Formula & Space group & Case & Theory & Remark & Result \\
\hline
F-bearing amorphous SiO$_2$, rearranged & - & one impact of a neutral 25 eV Xe atom, incident along the normal, on a line that passes 0.56 Å from F 1.4 Å below the top and 0.92 Å from Si 2.3 Å below the top, slab at 0 K, depths below the host's highest atom, negative above it & r2SCAN molecular dynamics & one trajectory, not a mean; a learned potential made the glass & shortest projectile–atom distance in the 85 fs snapshot 2.47 Å; shortest projectile–atom distance in the 191.8 fs snapshot 2.79 Å; shortest projectile–atom distance in the 317.8 fs snapshot 3.06 Å; shortest projectile–atom distance in the 473.8 fs snapshot 3.25 Å; shortest projectile–atom distance in the 590.8 fs snapshot 3.88 Å \\
Cl adsorbed on clean Pd(100), coverage 19.8 nm⁻² & - & reaction 1/2 Cl2(g) → Cl(surface), 1.21 nm² cell & r2SCAN+rVV10 & this method missed its lab check; a rebuilt layer, which a real surface needn't reach; its electronic state is in doubt; r2SCAN+rVV10's magnetism here may be an artefact & avg. reaction energy, zero to current coverage -1.30 eV; interval-averaged reaction energy (coverage from 13.2/nm² to the current coverage) -0.95 eV \\
4H-carborundum & - & F$_{C}$-B$_{Si}$, 4H polytype, charge +1, spin 1/2, on the hexagonal site of Si and the quasi-cubic site of C, about C1 symmetry, nucleus: B with 3 C at 1.63 to 1.64 Å, part of the defect, 3.68 Å from the atom with the most spin & HSE06 & this charge is never the stable one; in a test radical the isotropic part was over 25% off the all-electron value & boron-11 hyperfine tensor eigenvalue closest to zero 2.30 MHz; middle ¹¹B hyperfine tensor eigenvalue (ordered by magnitude) 2.62 MHz; largest-magnitude principal value of the ¹¹B hyperfine tensor 11.4 MHz; part of the ¹¹B hyperfine constant a$_{iso}$ due to core-electron spin polarization -3.60 MHz \\
the reaction (CH3)3CNH2* → CH3C(CH2)(CH3)NH2* + H* on Ru(0001) precovered with 1.9 (MeCp) per nm² & - & 1.59 nm² cell & harmonic transition-state theory on rev-vdW-DF2 & this method missed its lab check on clean surfaces' barriers; any barrier to entering the layer is left out; may be too fast, as any rise to the separated fragments isn't counted & log10 of the probability of reaction per impinging gas molecule at 300 °C, provided the layer does not block it -0.6 \\
elementary step CCHCHCHCHC* + O* → CCHCHCHCC* + OH* on Ir(100) & - & - & harmonic transition-state theory on r2SCAN+rVV10//rev-vdW-DF2 & the same calculation in rev-vdW-DF2 missed its lab check on barriers & log10 of the forward rate constant in site⁻¹ s⁻¹ at 200 °C and unit coverages -0.8; log10 of the forward rate constant in site⁻¹ s⁻¹ at 300 °C and unit coverages 1.8; log10 of the forward rate constant in site⁻¹ s⁻¹ at 400 °C and unit coverages 3.6; log10 of the backward rate constant in site⁻¹ s⁻¹ at 300 °C and unit coverages -2.5 \\
diamond-cubic germanium & - & N$_{Ge}$-C$_{Ge}$, at the measured lattice, charge -2, spin 1/2, about C1 symmetry, nucleus: N with 1 C at 1.24 Å and 1 Ge at 1.86 Å, part of the defect, 4.2 Å from the atom with the most spin & HSE06 & probably depends on the cell's size & isotropic part of the nitrogen-14 hyperfine tensor 0.74 MHz; dipolar hyperfine coupling T of ¹⁴N (A∥ = A$_{iso}$ + 2T) 0.02 MHz; site spin magnetisation (Voronoi-cell integration) 0.001 electrons \\
interstitial O in amorphous In-Ga-Zn oxide (In:Ga:Zn = 3:1:1) & - & at a site where it rests at charge 0 as a peroxide ion, with O bonded to Zn at 1.99 Å, In at 2.18 Å, and O bonded to In at 2.15 Å, In at 2.24 Å, In at 2.64 Å & HSE06 (relaxed in HSE06) & a learned potential made the glass; not checked against measurements, and a related check on crystals missed; the RPA puts such levels lower in energy; one site in one model; includes a lasting rearrangement of the glass & E$_c$ − ε(0/-2) 0.52 eV \\
TaBr$_5$* + Al* → TaBr$_4$* + AlBr* on Al-terminated Al$_3$Ta(110) with an Al precoverage of 17.2 per nm² & - & 1.4 nm² cell & r2SCAN+rVV10//rev-vdW-DF2 & the same calculation in rev-vdW-DF2 missed its lab check on clean surfaces' barriers; the saddle has no imaginary mode on a rigid slab & barrier height from the separately adsorbed reactants 0.08 eV \\
first-order saddle point on the gas-phase protolysis pathway from TiCl$_4$ + PH$_3$ to Ti(PH$_2$)Cl$_3$ + HCl & - & singlet path & ωB97X-D3(BJ) & - & Ti-Cl distance (breaking bond) 2.59 Å; Mayer bond index of the breaking Ti···Cl bond 0.52; H-P distance (breaking bond) 1.74 Å; Mayer bond index of the breaking H···P bond 0.40; bond-forming Ti···P distance 2.49 Å; Ti–P Mayer bond order (forming bond) 0.89 \\
a-HfO$_2$ on a-In$_2$O$_3$ & - & O atom (bonded to 1 S at 1.51 Å and 2 Hf at 2.27 to 2.35 Å; bonded to the added S; 1.5 Å into the amorphous HfO2 from the interface) at an O vacancy with added S (charge +6; 2.2 Å into the amorphous HfO2 from the interface) in a stack & HSE06 & one small model of the interface; includes a wider rearrangement of the stack & ground-state intrinsic atomic orbital (IAO) charge on the oxygen atom -0.79 e \\
amorphous In-Ga oxide (In:Ga = 2:1) & - & O atom (bonded to 3 In; 3.99 Å from the defect) at an O vacancy holding two H (charge +2; as one H on metal and a hydroxyl; the missing O was bonded to 1 In and 2 Ga; nearest metals Ga at 2.0 Å, Ga at 2.1 Å, In at 2.4 Å, In at 3.0 Å and Ga at 3.7 Å) & r2SCAN & such values missed their lab check; a learned potential made the glass & nuclear quadrupole coupling constant C_Q of ¹⁷O 4.34 MHz; asymmetry parameter η of the electric field gradient tensor 0.35 \\
oxygen-vacancy–fluorine complex near the interface of Al$_2$O$_3$-capped GaN(0001) & - & 1.1 Å into the amorphous Al2O3 from interface 2, the N face, (000-1), of GaN against Al2O3 & r2SCAN & one site in one model; a nearby site is lower; a lower state of another sort isn't counted; a lower structure may be missing; not checked against measurements & E$_b$ (>0 bound) vs. interstitial F at 5.2 Å in a-Al$_2$O$_3$, E$_F$ = E$_{VBM}$(GaN) 3.62 eV \\
rutile titania & P4$_2$/mnm, #136 & substitutional vanadium on the Ti site, charge 0, spin 1/2, about C2v symmetry, nucleus: Ti with 6 O at 1.90 to 2.01 Å, 2.92 Å from the atom with the most spin, mean of 2 alike & HSE06 & its structure isn't quite that of the measured centre & site spin magnetisation (Voronoi-cell integration) 0.005 electrons; N$_s$↑ − N$_s$↓ in the atom's PAW sphere 0.001 electrons; d-orbital spin population in the atom's PAW sphere 0.004 electrons \\
self-trapped holes (a peroxide at charge +2) in amorphous In-Ga-Zn oxide (In:Ga:Zn = 2:3:1) & - & on atoms within a few Å of an O site at the top of the valence band, originally bonded to Ga at 1.86 Å, Zn at 1.88 Å, In at 2.06 Å & DD-PBE0 & a learned potential made the glass; not checked against measurements, and a related check on crystals missed; a single hole may be bound too weakly; one site in one model; a lower form of another sort isn't counted & E$_c$ − ε(+2/+1) 1.68 eV; ε(+2/+1) − E$_v$ 1.94 eV \\
gaseous C4H2 & - & name: butadiyne & G0W0@ωB97X-D3(BJ)//ωB97X-D3(BJ) & - & ionisation energy of occupied level 1, counted from the highest, degenerate levels grouped 10.3 eV; ionisation energy of occupied level 2, counted from the highest, degenerate levels grouped 12.9 eV; ionisation energy of occupied level 3, counted from the highest, degenerate levels grouped 17.5 eV; ionisation energy of occupied level 4, counted from the highest, degenerate levels grouped 18.2 eV \\
gas-phase conversion of WClF$_5$ to WCl$_2$F$_4$ via protonolysis by HCl with release of HF & - & - & PBE0-D3(BJ)//ωB97X-D3(BJ) & the same calculation in ωB97M-V missed its lab check on transition metals' reaction enthalpies & ΔH$_{rxn}$ at 298 K 27.4 kJ mol⁻¹ \\
amorphous mixed oxide of indium, gallium and zinc in the atomic proportions 4:1:1 & - & O atom (bonded to 3 In and 1 Zn; 3.44 Å from the defect) at an O vacancy (charge 0; the missing O was bonded to 4 In; nearest metals In at 1.6 Å, In at 1.9 Å, In at 2.0 Å, In at 2.7 Å and In at 3.6 Å) & LAK on r2SCAN geometries & such values missed their lab check; a learned potential made the glass & nuclear quadrupole coupling constant C_Q of ¹⁷O -1.86 MHz \\
fluorinated m-HfO$_2$($\bar{1}$11) at a coverage of 18.3 F atoms nm⁻² & - & surface Hf atom (bonded to 3 O and 4 F, and to S of the adsorbate; 2.1 Å below the adsorbate-free surface's top heavy atom) beside intact adsorbed H2S, coverage 0.76 per nm² & r2SCAN ΔSCF on r2SCAN+rVV10 geometries & its lab check passed, but had no case like this; the surface is metastable, as it has a lower form; a bond of the surface opens; less sure for a transition metal in a compound & Hf 4f7/2 CLS relative to the substrate component 0.95 eV; Hf 4f7/2 CLS in the initial-state approximation, relative to the substrate peak 0.79 eV; final-state term of ΔE$_B$(Hf 4f7/2) relative to the substrate peak 0.16 eV \\
bare W(110) surface & - & ordered monolayer of the carboxylic acid C12H22O2 (R-COOH → RCOO* + ½ H2, R = undec-10-enyl) & optB88-vdW on rev-vdW-DF2 geometries & this kind of calculation missed its lab check; at one density or more, a carboxylate has bent over, and binds through its carbon too & packing density with the lowest energy per molecule among 3.54, 4.04 and 4.72 3.54 molecules/nm² \\
amorphous mixed oxide of indium, gallium and zinc in the atomic proportions 3:2:1 & - & O atom (of a hydroxyl; neighbours Ga at 2.02 Å (which has 5 O), In at 2.16 Å (5 O), In at 2.27 Å (6 O); H at 0.996 Å; 1.0 Å from the defect) at an O vacancy holding two H (charge +2; as one H on metal and a hydroxyl; the missing O was bonded to 2 In, 1 Ga and 1 Zn; nearest metals Zn at 1.8 Å, Ga at 1.9 Å, In at 2.8 Å, In at 2.8 Å and In at 3.2 Å) & HSE06 on r2SCAN geometries & such values missed their lab check; a learned potential made the glass & nuclear quadrupole coupling constant C_Q of ¹⁷O -4.56 MHz; asymmetry parameter η of the electric field gradient tensor 0.61 \\
polar orthorhombic HfO$_2$ (space group 29) with cation-site Ba at 6.25% and compensating O vacancies on 3.12% of the O sublattice & - & clamped to the polar phase's (001) plane at +2% biaxial strain, in its own lowest orientation, one quasi-random Hf30Ba2O62 cell & LDA & not checked against measurements & shortest edge length of the pseudo-cubic unit cell 4.925 Å; b$_{pc}$ (a$_{pc}$ ≤ b$_{pc}$ ≤ c$_{pc}$) 5.072 Å; longest pseudocubic lattice parameter 5.330 Å \\
amorphous In-Ga-Zn oxide (In:Ga:Zn = 1:2:1) & - & O atom (bonded to 2 Ga and 1 Zn; 2.90 Å from the defect) at an O vacancy holding one H (charge -1; as H on metal; the missing O was bonded to 1 In, 1 Ga and 1 Zn; nearest metals Zn at 1.7 Å, Ga at 1.9 Å, In at 2.6 Å, Ga at 3.0 Å and Ga at 3.4 Å) & r2SCAN & not checked against measurements; a learned potential made the glass; it may ionize in a larger cell; metals trap two of the electrons, and in HSE06 such forms are almost never as stable as charge +1; without the cell's charged background, about 0.2 eV higher per unit of positive charge; with the core hole its sign may differ & O 1s binding energy shift in the initial-state approximation, relative to the O mean in the pristine film 0.04 eV; ΔE$_B$(O 1s, initial state) with respect to the same site in the defect-free cell -0.10 eV \\
SiHCl2 adsorbed on Si-terminated tetragonal MoSi2(112) precovered with 1.8 C6H6 per nm² & - & 1.65 nm² cell & optB88-vdW//rev-vdW-DF2 & the same calculation in rev-vdW-DF2 missed its lab check on clean surfaces & formation energy E$_f$ with respect to gaseous HCl, SiH$_4$ and H$_2$ -2.66 eV \\
reaction RuCl2(CO)3* → RuCl2(CO)2* + CO* on Ru/Si-terminated CsCl-type RuSi(110) precovered with 6.2 CH3 per nm² & - & 0.97 nm² cell & RPBE//rev-vdW-DF2 & the surface itself rearranges; the layer rearranges into a higher form than its reference, and a lower one may exist & energy of the activated complex relative to the reactant in the gas phase 2.34 eV; TS energy shift, covered minus clean surface, gas-referenced 3.17 eV \\